First-principles data

PBEsol ΔSCF on r2SCAN+rVV10 geometries predicts that a surface Rh atom (bonded to H and 9 Rh; level with the adsorbate-free surface's top heavy atom; one of 2 alike) beside the adsorbed product of the step NMe2* → MeN=CH2* + H* (earlier: NMe2 is adsorbed alone) on Rh(111) (clean surface) (coverage 1.01 per nm²) (remark: its lab check passed, but had no case like this; the product may have lower forms) has a core-level Rh 3d5/2 binding energy (from the Fermi level, calibrated to one measured line) of 306.80 eV and a core-level Rh 3d5/2 binding-energy shift (relative to the substrate's own line) of -0.42 eV.